Within PBEsol ΔSCF on r²SCAN+rVV10 geometries, a Hf atom (in HfI3; bonded to 3 I, and to 3 O of the surface) of the adsorbed product of the step O-H* + HfI4 → O-HfI3* + HI on hydroxylated m-HfO2(-111) slab with 2.3 singly coordinated and 2.3 bridge-bonded OH groups per nm² of surface (θ = 0.76 nm⁻²) (remark: its lab check passed, but had no case like this; its calibration, in a metal, may not carry over; the product may have lower forms; less sure for a transition metal in a compound) is found to have a Hf 4f7/2 binding energy (referenced to the vacuum level of the adsorbate-free surface, calibrated to one measured line) of 21.28 eV.

Within harmonic transition-state theory on RPBE//rev-vdW-DF2, the surface reaction SiF* + H* → HF* + Si* on the Ni/Si-terminated NiSi(111) surface is found to have a 200 °C forward rate constant per site at unit coverages, log10(k/s⁻¹) of -10.0, a 300 °C forward rate constant per site at unit coverages, log10(k/s⁻¹) of -6.0, a 400 °C forward rate constant per site at unit coverages, log10(k/s⁻¹) of -3.2 and a log10(k_rev/s⁻¹) at 300 °C, per site at unit coverages of 7.1.

A Zn atom (bonded to 4 O at 1.93 to 2.02 Å) in amorphous GaZnO_x (Ga/Zn = 1/1) (pristine, quenched model 1) was studied in r²SCAN with semicore states (remark: such values missed their lab check; a learned potential made the glass), where its zinc-67 quadrupolar coupling C_Q equals 15.6 MHz.

The band of the in-plane vibration of H bonded to three Ru (the higher in wavenumber of 2 such; one mode per cell) at the reacting site after the step aniline → NHPh* + H* (aniline dissociates at a bond to H) on uncovered (0001) face of ruthenium (in-plane cell area of 1.0 nm²) was studied in rev-vdW-DF2 (remark: such values missed their lab check in r2SCAN+rVV10; the product may have lower forms), where its ω_harm equals 786 cm-1.

Within HSE06-D3//r²SCAN+rVV10, TiCl4 adsorption on diamond(100)-(2 × 1) with both dimer atoms each bearing one H (adsorbed as the whole molecule, 0.99 per square nanometre) (remark: not checked against measurements; the gap nearly closes, so it's sensitive to the cell and method) is found to have an adsorption energy (negative if bound) of -0.46 eV.

the Σ9 (221)[1-10] symmetric tilt grain boundary in bcc Mo was studied in GGA-PBEsol (remark: not checked against measurements), where its separation energy equals 4.64 J/m2.

Within LAK on r²SCAN geometries, an O atom (bonded to 1 In and 2 Ga; 2.70 Å from the defect) at an O vacancy holding two H (charge 0; as two H on metals; the missing O was bonded to 1 In, 1 Ga and 1 Zn; nearest metals Ga at 1.9 Å, Zn at 2.3 Å, In at 2.5 Å, Ga at 2.8 Å and Ga at 3.1 Å) in amorphous-phase InGaZnO4 (remark: such values missed their lab check; a learned potential made the glass; includes a lasting rearrangement of the glass) is found to have a ¹⁷O NMR quadrupolar coupling parameter C_Q of 4.76 MHz.

the reaction Si2H6* → 2 SiH3* on Si-terminated Mo5Si3(110) was studied in r²SCAN+rVV10//rev-vdW-DF2 (remark: the same calculation in rev-vdW-DF2 missed its lab check; it probably has a faster way to split; a reactant or product has no intact minimum), where its transition-state energy referenced to the vapour-phase reactant equals -1.20 eV.

The reaction Br* + H* → HBr(g) (recombinative desorption) at two bonded surface atoms (Ge-Br and Sn-H) on otherwise H-saturated Ge(110) (A = 1.36 nm² per surface cell) was studied in HSE06-D3(BJ)//r²SCAN+rVV10 (remark: not checked against measurements), where its reaction energy to the separated products equals 1.91 eV, its energy change of reaction up to the adsorbed products equals 1.53 eV and its E_des of the gaseous product equals 0.38 eV.

Within a collision-limit estimate on r²SCAN-D4//PBE0-D3(BJ), the gas-phase reaction Nb(iBu)F4 → NbF4 + iBu (remark: not checked against measurements) is found to have an upper-bound log10 k(p→∞) at 200 °C, with k in s⁻¹ of -4.5, an upper-bound log10 k(p→∞) at 300 °C, with k in s⁻¹ of -0.3 and an upper-bound log10 k(p→∞) at 400 °C, with k in s⁻¹ of 2.7.

the Rb–W pair (neutral atoms, isolated) (W → Rb (at rest), vs. E_lab, classical scattering on the repulsive part of V(r), lowest state found) was studied in scalar-relativistic r²SCAN (remark: not checked against measurements), where its nuclear stopping cross section at 315 eV equals 697 eV Å², its nuclear stopping cross section at 945 eV equals 1330 eV Å², its nuclear stopping cross section at 3151 eV equals 2490 eV Å² and its nuclear stopping cross section at 9453 eV equals 4140 eV Å².

Within RPBE//rev-vdW-DF2, the reaction cyclo[CH2CH2CH2CHCH]* → cyclo[CH2CH2CHCHCH]* + H* on Si-terminated NbSi2(10-12) (remark: the barrier may be too low, as DFT didn't follow the whole path) is found to have a barrier height from the adsorbed reactant to the transition state of 0.95 eV and a transition-state energy referenced to the vapour-phase reactant of 0.90 eV.

Within B2GP-PLYP-D3(BJ)//ωB97X-D3(BJ), the gas-phase dissociative ionization e⁻ + P(NMe2)2 → P(NMe2) + NMe2⁺ + 2 e⁻ (remark: not checked against measurements; a ground state's spin is unsure; the ion is taken intact, though it has a lower isomer) is found to have a thermodynamic threshold energy at 0 K of 11.58 eV.

Within r²SCAN+rVV10, Sr-substituted wurtzite Zn0.67Mg0.33O (8.33% cation-site substitution) (zero stress, single Zn28Mg16Sr4O48 SQS, homogeneous polarization switching via the nonpolar h-BN-like phase) is found to have a mean anion displacement between the two polarization states, relative to the cations of 1.176 angstrom and an effective charge per anion over the polarisation reversal path of -2.01 e.

Br2 on Si(100)-(2×1) with each dimer atom capped by a single H (adsorbed as the whole molecule, 0.85 per square nanometre) was studied in HSE06-D3//r²SCAN+rVV10 (remark: not checked against measurements; at best metastable, as a reacted form is lower in r2SCAN+rVV10), where its adsorption energy (negative if bound) equals -0.43 eV.

The reaction MoO2Cl2 → MoO2Cl* + Cl* on hydroxyl-covered wurtzite ZnO(0001) (bridging OH coverage 5.6 nm⁻²) (in-plane cell area 1.08 nm², pressure of the gas 10 Pa) was studied in transition-state theory on optB88-vdW//r²SCAN+rVV10 (remark: r2SCAN+rVV10 missed its lab check on sticking probabilities; a higher saddle may lie on the way; a lower path may exist; includes a rearrangement of the surface; other bonds change too; the polar slab has an unscreened field; the product can fall back, so it assumes a further step that takes 1 s), where its common logarithm of the net per-site reaction rate in s⁻¹ at 150 °C, competition from other reactions ignored equals 0.2, its common logarithm of the net per-site reaction rate in s⁻¹ at 250 °C, competition from other reactions ignored equals 0.3, its common logarithm of the net per-site reaction rate in s⁻¹ at 350 °C, competition from other reactions ignored equals 0.3 and its common logarithm of the net per-site reaction rate in s⁻¹ at 450 °C, competition from other reactions ignored equals 0.3.

gaseous FeCp(SiH3)(CO)2 (name: dicarbonyl(cyclopentadienyl)(silyl)iron) was studied in B2GP-PLYP-D3(BJ)//ωB97X-D3(BJ) (remark: not checked against measurements; spin-contaminated), where its AEA equals -0.07 eV and its VDE of the anion equals 0.85 eV.

Within ωB97M-V/SMD//B3LYP-D4 with 12 explicit outer waters plus a DLPNO-CCSD(T) correction found without them, coordination of the C2H3O2⁻ anion to [Zn(C2H3O2)(H2O)5]⁺ in water to yield neutral [Zn(C2H3O2)2(H2O)4] and release one H2O (ligand, in any protonation state: acetate) (remark: the same calculation in ωB97M-V/SMD missed its lab check; the method's mean absolute error on like measurements is 2.3 log units) is found to have a log10 of the association constant at 25 °C of 1.8.

the gas-phase electron-impact dissociative ionization SiCl2(OSiH3) + e⁻ → SiH3O⁺ (rearranged) + SiCl2 + 2e⁻ was studied in PBE0-D3(BJ)//ωB97X-D3(BJ) (remark: not checked against measurements), where its thermodynamic threshold energy at 0 K equals 10.07 eV.

Within r²SCAN-D4//ωB97X-D3(BJ), the gas-phase ion-pair formation e⁻ + Ga(allyl) → Ga⁺ + allyl⁻ + e⁻ (remark: not checked against measurements) is found to have a thermodynamic threshold energy at 0 K of 8.01 eV.

The reaction C=C + HF → C(F)-CH of one molecule with one C=C bond in a-C:H (36 at.% H, C96H54) (at one 1.35 Å bond picked as typical, with the attacked C bonded to 3 C, and the double bond's other C to 1 H and 2 C at angles of 120° and 124° to the bond, with the molecule beside it, before it reacts) was studied in r²SCAN+rVV10 (remark: the glass is a bond-switching model), where its distance from the attacked C to the double bond's other C equals 1.35 Å, its r(C_attacked–F_molecule) equals 5.33 angstrom, its F(molecule)–H(transferred) distance equals 0.95 angstrom and its distance from the double bond's other C to the transferred H equals 5.57 Å.

Within ωB97M-V//r²SCAN+rVV10, the reaction NH2* → NH* + H* (decomposition of an adsorbed fragment; the group's H moves to a surface Si atom that is two bonds from its site) at two neighbouring top atoms (Si-NH2 and bare Si) on 4H-SiC (0001) surface with the remaining sites H-covered (A = 0.98 nm² per surface cell) (remark: r2SCAN+rVV10 missed its lab check on barriers) is found to have an activation barrier of 1.90 eV and a barrier for the reverse reaction of 0.90 eV.

Within r²SCAN on r²SCAN+rVV10 geometries, a surface Rh atom (bonded to 9 Rh, and to Al of the adsorbate; level with the adsorbate-free surface's top heavy atom; one of 2 alike) beside the adsorbed product of the step AlCl3 → AlCl2* + Cl* on bare Rh(111) (coverage 1.01 per nm²) (remark: the product may have lower forms) is found to have an atoms-in-molecules (AIM) charge on Rh in the ground state of -0.48 e and a final-state Bader charge of Rh, including the core-hole charge of -0.51 e.

Within rev-vdW-DF2, the band of the N-H stretch of hydrogen-bonded NH2 bonded to two Si (the higher in wavenumber of 2 such; one mode per cell) at the reacting site before the step N-MoCl4* + NH3 → N-MoCl3(NH2)* + HCl (earlier: MoCl5 binds at N-H and loses Cl as HCl; one surface proton had also moved) on β-Si3N4(0001) with 6.0 NH2/nm² and 6.0 NH/nm² (in-plane cell area of 1.5 nm²) (remark: not checked against measurements) is found to have an integrated IR absorption intensity per cell, polarised along the surface normal of 100 km/mol.

monoclinic (P21/c) HfO2 with La on 6.25% of the cation sites and Ta on 6.25% of the cation sites (clamped to the polar phase's (001) plane at +2% biaxial strain, in its own lowest orientation, one quasi-random Hf28La2Ta2O64 cell) was studied in r²SCAN+rVV10, where its cell volume normalized per cation site equals 35.14 Å3 and its in-plane film stress, averaged over the two in-plane directions (tensile > 0) equals 0.0 GPa.

Within r²SCAN+rVV10 on rev-vdW-DF2 geometries, an ordered monolayer of the carboxylic acid C7H6O2 (R-COOH → RCOO* + H*, R = phenyl, H* on a surface anion) on unmodified ZrO2(-111) in the monoclinic phase (Γ = 4.51 molecules nm⁻², 2/cell) (remark: not checked against measurements) is found to have an energy change per molecule on reaction of the gas with the uncoated surface (negative if energy is released) of -2.45 eV.

Within r²SCAN + SOC + Boltzmann transport with a constant mean free path, LuNi4B (P6/mmm) (r2SCAN-optimized geometry) (remark: the same calculation in r2SCAN missed its lab check; a component's sign depends on the scattering that is assumed; so anisotropic that a polycrystal's value can lie far from the mean) is found to have an ordinary low-field Hall coefficient RH for B ∥ a at 295 K (negative for electrons) of -0.060 ×10⁻¹⁰ m³/C, a RH (ordinary, B → 0, B ∥ c, T = 295 K, negative if electron-like) of 0.764 ×10⁻¹⁰ m³/C and a directionally averaged low-field Hall coefficient R0 at T = 295 K of 0.215 ×10⁻¹⁰ m³/C.

Within TASK, AlB2-type VB2 (remark: not checked against measurements) is found to have a Fermi surface area (both spin channels included) of 41.4 Å⁻², an average Fermi velocity of 5.86 ×10⁵ m/s and a density of states at the Fermi level of 0.384 states/(eV atom).

An O atom (of a hydroxyl; neighbours Zn at 2.20 Å (which has 6 O), In at 2.22 Å (5 O), Zn at 2.30 Å (4 O), In at 2.53 Å (5 O); H at 0.984 Å; 0.98 Å from the defect) at interstitial H (charge -1; as a hydroxyl; nearest metals Zn at 2.2 Å, Zn at 2.7 Å, In at 2.7 Å, Zn at 2.7 Å and Zn at 2.8 Å) in amorphous In-Ga-Zn-O (In:Ga:Zn = 1:1:4) was studied in LAK ΔSCF on r²SCAN geometries (remark: a learned potential made the glass; it may ionize in a larger cell; metals trap two of the electrons, and in HSE06 such forms are almost never as stable as charge +1; without the cell's charged background, about 0.2 eV higher per unit of positive charge), where its O 1s XPS binding energy shift vs. the mean over O atoms in the defect-free film equals 0.76 eV.

tetragonal (P42/nmc) ZrO2 with Ga on 3.12% of the cation sites and F on 1.56% of the anion sites (stress-free, one quasi-random Zr31GaO63F cell) was studied in r²SCAN (remark: the same calculation in r2SCAN+rVV10 missed its lab check), where its relative energy with respect to the ferroelectric Pca2_1 phase equals 18.7 meV per formula unit.

Within r²SCAN, a near-interface Ge dangling bond with two Si and one Ge back-bonds at SiO2 on strain-relaxed Si0.5Ge0.5(001) (0.9 Å into the Si0.5Ge0.5 from interface 1, total charge +1, reaction: Ge-H + H on an anion → bare Ge + H2) (remark: one path at one site in one model; the same calculation in HSE06 missed its lab check) is found to have a ΔE of the transition state vs. lone neutral DB, free H2 and one hole at E_VBM(Si0.5Ge0.5) of 1.05 eV and an EFS relative to isolated DB⁰ + H2(g) + h⁺ at the Si0.5Ge0.5 VBM of 0.54 eV.

the reaction Al(MeCp)(CH3)2* → Al(MeCp)(CH3)* + CH3* on Al/Sc-terminated Al3Sc(111) was studied in rev-vdW-DF2 (remark: this method puts whole depositions too far uphill), where its reaction energy E_rxn, non-interacting separate adsorbates equals 0.00 eV.